Computed values

Task: estimate the r2SCAN+rVV10 result for Cd2ZnS3(110) [Cmc2_1].
Answer: semilocal ionisation energy 6.32 eV and semilocal electron affinity 4.43 eV

Q: What does HSE06 give for Ba8W7N24Te [P1]?
A: The energy above competing phases is 207 meV/atom.

Q: What does r²SCAN give for cubic barium zirconate?
A: The net magnetic moment is 0.00 μB/atom.

Task: estimate the r2SCAN+rVV10 result for ordered AgIn0.5Al0.5TeSe [C2].
Answer: bulk modulus 50 GPa

Q: What does r2SCAN+rVV10 give for Sc6Sb5Te(10-1) [C2/m]?
A: The surface energy is 0.70 J/m2.

Q: What does r2SCAN+rVV10 give for ScTaC [P3m1]?
A: The largest atomic moment is 0.09 μB, the magnetisation is 0.10 T and the size of the spin polarisation at Fermi level is 68 %.

Q: What does r2SCAN, for its lowest face give for D022 VPt3?
A: The surface energy is 1.90 J/m² and the work function is 5.16 eV.

Task: estimate the HSE06 result for In2SiTe6 [C2/c].
Answer: computed least direct gap 1.40 eV

Task: estimate the r²SCAN result for Al15Sn8MoO32 [P1] (remark: the magnetic order is undecided).
Answer: largest atomic moment 0.63 μB, magnetisation 0.01 T and lead of parallel spins over the best other order 0.0 meV per magnetic atom

Q: What does r2SCAN+rVV10 give for V_In^{0} in KInTe2 [I4/mcm]?
A: The change of the net moment by a vacancy is 1 μB.

Task: estimate the RPBE result for Pt2Cu7 [Fmmm].
Answer: adsorption energy of OOH by RPBE 3.63 eV

Task: estimate the r2SCAN for the defects, against the other code's G0W0 band edges result for Ca2Sn3O8 [C2/m].
Answer: p-type doping limit above G0W0's valence-band top 2.01 eV and n-type doping limit below G0W0's conduction-band bottom -0.31 eV

Task: estimate the r²SCAN result for a dilute Ni solute in GaTi3N2 [P63/mmc].
Answer: heat of solution of Ni 0.45 eV, heat of solution of Ni at saturation 1.13 eV and change of volume by one atom of Ni -1.6 Å³

Task: estimate the r²SCAN result for Pd2CdSi [P2_1].
Answer: density 9.31 g/cm³, cohesive energy 3.93 eV/atom and states at Fermi level 0.224 per eV per atom

Q: What does r2SCAN+rVV10 give for Na6Zn4O6(O2) [P-1]?
A: The computed band gap is 2.12 eV.

Q: What does r2SCAN0 give for Y8Sc7SbO24 [P1] (no spin)?
A: The volume is 12.4 Å³/atom.